Calculated properties

1. Hf(OiPr)4 adsorbed on dried amorphous SiO2, with strained, exposed Si and 1.4 free OH per nm², coverage 0.34 per nm², intact: HSE06-D3//r²SCAN+rVV10 (remark: the same calculation in r2SCAN+rVV10 missed its lab check; one small patch, and a learned potential made the glass; counts from the monomer, though the vapour can be largely dimers; the surface is metastable, as it has a lower form; at best metastable, as a reacted form is lower in r2SCAN+rVV10) adsorption energy (negative if bound) -3.49 eV
2. NH3* + F* → NH2* + HF* step on the (321) surface of Mo: optB88-vdW//rev-vdW-DF2 (remark: not checked against measurements) reaction energy relative to isolated adsorbed species, without coadsorbate interactions 0.89 eV
3. Si(GeH3)3-H + H2O2 reaction (aqueous Si-H oxidation, cluster model of SiGe), 3 further explicit waters, etchant at 1 mol/L, multistep oxidation: PBE0-D3(BJ)/SMD//B3LYP-D4 (remark: this method missed its lab check; in ωB97M-V/SMD it lies below a neighboring minimum, so is no barrier from that side) G(TS1) − ΣG(isolated reactants) at 25 °C (Si–O bond formation and 2 H transfers) 96.3 kJ mol⁻¹
4. cubic Y2O3 (space group #206), H(i) center, charge -1, C3 symmetry, local vibrational mode: the 2nd highest of 2: r2SCAN Δω_harm (H→D at the defect) -267.0 cm⁻¹, harmonic isotopic frequency ratio ω_H/ωD (D substituted for the H atom of the defect) 1.368
5. sandwich of non-crystalline ZrO2 between TiN(001) slabs (oxygen content raised by 5.2 atoms per nm²), Zr atom (bonded to 7 O at 2.02 to 2.43 Å; 3.3 Å into the amorphous ZrO2 from the electrode's outer plane) in a stack: r2SCAN (remark: one small model of the interface) zirconium net charge from Bader partitioning of the ground-state density 2.68 e, on-site electron population difference, core-hole state minus ground state, in bands within ~1 eV of EF 0.50
6. baddeleyite-type HfO2, nearest-neighbor H(i)–v(O) pair, charge -2, spin 1/2, on the O site with 4 Hf at a mean 2.20 Å, about C1 symmetry, nucleus: O with 4 Hf at 2.11 to 2.27 Å, 2.27 Å from the atom with the most spin: PBEsol on HSE06 geometries (remark: the sign means little, as η is near 1) ¹⁷O nuclear quadrupole coupling e²Qq/h -0.48 MHz
7. Al(Me-amd)(CH3)2 adsorbed on Ru(10-15), Me-amd: N,N'-dimethylacetamidinate: optB88-vdW//rev-vdW-DF2 (remark: the same calculation in rev-vdW-DF2 missed its lab check; some starts fell apart, so it may be short-lived) adsorption energy E_ads (negative = bound) -2.96 eV, E_f (vs. Al(s), CH4(g), NH3(g), H2(g)) 1.33 eV
8. dissociation of BOC(CH3)(CHC(CH3)(O))* into acac* and B* on Co(0001), acac: acetylacetonate: RPBE//rev-vdW-DF2 (remark: not checked against measurements) reaction energy relative to isolated adsorbed species, without coadsorbate interactions 0.89 eV
9. gas-phase reaction Rh(thd)(C2H4)2 → Rh(thd)(C2H4) + C2H4, thd: 2,2,6,6-tetramethyl-3,5-heptanedionato: a collision-limit estimate on ωB97M(2)//PBE0-D3(BJ) (remark: not checked against measurements) log10 of an upper bound on the high-pressure rate constant in s⁻¹ at 200 °C -1.5, log10 of an upper bound on the high-pressure rate constant in s⁻¹ at 300 °C 2.1, log10 of an upper bound on the high-pressure rate constant in s⁻¹ at 400 °C 4.6
10. isolated neutral Ar–Pt diatomic system, lowest electronic state found, relative to the separate atoms: scalar-relativistic PBE0 (remark: not checked against measurements) energy relative to the separated atoms at R = 0.7 Å 635.5 eV, energy relative to the separated atoms at R = 0.8 Å 378.8 eV, energy relative to the separated atoms at R = 0.9 Å 229.0 eV
11. AsH3 adsorbed on hydroxylated rutile SnO2(110), with 4.7 terminal OH and 4.7 bridging OH per nm², coverage 0.78 per nm², intact: r²SCAN+rVV10 (remark: not checked against measurements; depends on the slab's thickness) adsorption energy (negative if bound) -0.26 eV
12. wurtzite AlN (space group P63mc), vanadium (V, which isn't a vacancy) on Al's site: HSE06 (remark: this method missed its lab check on levels) photoluminescence linewidth at 300 K for recombination of a conduction-band electron with the defect in charge state +1 0.69 eV